AgS4 [C2/m]; r2SCAN+rVV10; elastic stiffness C46: -0.5 GPa
BaMgSiS4 [P21/m]; DFT (r2SCAN); elastic stiffness C11: 65.8 GPa; elastic stiffness C12: 15.3 GPa; elastic stiffness C13: 33.0 GPa; elastic stiffness C22: 71.4 GPa; elastic stiffness C23: 10.7 GPa; elastic stiffness C33: 82.5 GPa
Ti2RhSi2 [P4/mbm]; DFT (r2SCAN); elastic stiffness C11: 356 GPa; elastic stiffness C12: 129 GPa; elastic stiffness C13: 104 GPa; elastic stiffness C33: 272 GPa; elastic stiffness C44: 131 GPa; elastic stiffness C66: 136 GPa
Ba2Pd6CuSi [C2/m]; DFT (r2SCAN); elastic stiffness C11: 123 GPa; elastic stiffness C12: 66.1 GPa; elastic stiffness C13: 62.1 GPa; elastic stiffness C22: 125 GPa; elastic stiffness C23: 63.0 GPa; elastic stiffness C33: 114 GPa
Ca2Ga3 [Fdd2]; DFT (r2SCAN); elastic stiffness C44: 36.0 GPa; elastic stiffness C55: 33.2 GPa; elastic stiffness C66: 51.2 GPa
Sr6Ca7 [R-3m]; DFT (r2SCAN); elastic stiffness C11: 31.8 GPa; elastic stiffness C12: 8.5 GPa; elastic stiffness C13: 4.9 GPa; elastic stiffness C33: 32.8 GPa; elastic stiffness C44: 5.2 GPa; elastic stiffness C14: -0.3 GPa
Mg4Au5Bi [P4/mmm]; DFT (r2SCAN); elastic stiffness C11: 107 GPa; elastic stiffness C12: 75.1 GPa; elastic stiffness C13: 77.6 GPa; elastic stiffness C33: 102 GPa; elastic stiffness C44: 22.2 GPa; elastic stiffness C66: 41.8 GPa
Tl4UO2(CO3)3 [C2/c]; DFT (r2SCAN); elastic stiffness C46: -0.9 GPa